compound  system  functional  remark  −kB d ln k_des/d(1/T) of the gaseous product at 250 °C [eV]  log10(k_des/s⁻¹) of the gaseous product at 250 °C
amorphous SiO2 with 4.1 OH per nm²  reaction OH* + OctSH → C8H17S* + H2O (OctSH = 1-octanethiol), 2.90 nm² cell, gas at 10 Pa  transition-state theory on rev-vdW-DF2//r²SCAN+rVV10  not checked against measurements; one patch of a glass that a learned potential made; the slab has a lower form  0.44  11.2